Q: What does r2SCAN+rVV10 give for a-Si0.91B0.09O1.33N0.42 (remark: a learned potential made the glass)?
A: The average B Born effective charge Z* is 2.01 e, the average N Born effective charge Z* is -1.99 e, the average O Born effective charge Z* is -1.69 e and the average Si Born effective charge Z* is 3.19 e.